1. Ag3O4 in No. 14, (010)-oriented surface, 9.2 Å thin film: LDA (remark: doubtful: it includes the strain energy of another functional's geometry) surface energy 1.28 J/m2
2. TaFeGe in P63mc, (11-20) surface, 8.1 Å film: HSE06 density of states within about 0.2 eV of the Fermi level 0.301 states/eV per atom, spin polarisation near the Fermi level -40.78 %, largest spin moment on one atom 3.212 μB
3. Pt2La3 in No. 148: rev-vdW-DF2 density of states within about 0.4 eV of the Fermi level 0.936 states/eV per atom
4. Mo6NbTi in No. 123, W replacing Mo (site 2 of 3), site fraction 1/24: HSE06 substitution energy -0.10 eV
5. RuPdFe2Nb12 in No. 202: r2SCAN density 8.938 g/cm³, mean distance to the nearest neighbour 2.606 Å, lattice constant a 10.21 Å, mean distance from Ru to its 12 nearest neighbours 2.843 Å, mean distance from Pd to its 12 nearest neighbours 2.881 Å
6. Ga2Pd2ScY in No. 164, (11-20)-oriented surface, 4.4 Å thin film: WC density of states within about 0.2 eV of the Fermi level 0.724 states/eV per atom
7. In4As3Sb in I-42m: r2SCAN lattice constant a 6.235 Å, lattice constant c 12.40 Å
8. Ag3Co7 in No. 38: PET-OMat-S (machine-learned potential) energy of formation 0.29 eV/atom
9. SnY2Te4 in No. 12, (001)-oriented surface, 20.3 Å thin film: HSE12s+SOC computed smallest direct gap 1.121 eV
10. Pb3Sr5F in No. 69, In replacing Pb (9-fold site), site fraction 1/12: r2SCAN+SOC (remark: doubtful: it includes the strain energy of another functional's geometry) substitution energy 0.73 eV
11. ZrY3As4 in No. 65, Ge replacing As (next to 4 Y and 2 Zr), site fraction 1/16: r2SCAN+D3(BJ)+SOC density of states within about 0.4 eV of the Fermi level 0.216 states/eV per atom
12. Pd6CaAs4 in No. 187, P replacing As (9-fold site), site fraction 1/12: PBEsol+DMFT largest lasting moment of a d shell in the paramagnet 0.031 μB, largest instantaneous moment of a d shell 0.779 μB
13. Ga4Rh in No. 114, (110)-oriented surface, 10.5 Å thin film: HSE06 density of states within about 0.2 eV of the Fermi level 0.227 states/eV per atom
14. Cd5ZnSe5Te in P3, neutral Te-on-Cd antisite (site 3 of 3), 36-atom cell, from the pure elements: MACE-MPA-0+D3(BJ) (machine-learned potential) defect formation energy 2.56 eV
15. C14 Laves phase ScTc2 in P63/mmc, Mg substituting for Sc, 1 in 12: LDA density of states within about 0.4 eV of the Fermi level 0.896 states/eV per atom
16. AlIrFeMn in No. 160, Pt replacing Fe, site fraction 1/8: MACE-MPA-0 (machine-learned potential) substitution energy -0.98 eV
17. GeSi9C2 in Pmm2, neutral Si vacancy (site 6 of 9), 48-atom cell, from the pure elements: PBEsol defect formation energy 1.73 eV
18. RhV5Si2 in No. 115, neutral vanadium monovacancy (site 1 of 2), 32-site supercell, all Δμ = 0 relative to the elemental phases: LDA (remark: doubtful: it includes the strain energy of another functional's geometry) defect formation energy 2.64 eV
19. ZnBe2Se3 in No. 9, (010)-oriented surface, 16.9 Å thin film: r2SCAN electron affinity 3.14 eV
20. SnPd2Ca in No. 33, (100)-oriented surface, 11.2 Å thin film: MACE-MPA-0 (machine-learned potential) surface energy 0.83 J/m2
21. CoFeMnScC in No. 47: HSE06 net moment 1.26 μB/atom
22. Zr2Ti2VN5 in R-3m, Na substituting for Zr, 1 in 8: MACE-MPA-0 (machine-learned potential) substitution energy 2.06 eV
23. AlSb, Ta replacing Al, site fraction 1/27: LDA net spin moment of the cell 1.997 μB, largest spin moment on one atom 1.063 μB
24. Ga6Co5Mn in No. 71: r2SCAN+rVV10 (remark: doubtful: it includes the strain energy of another functional's geometry) energy of formation -0.19 eV/atom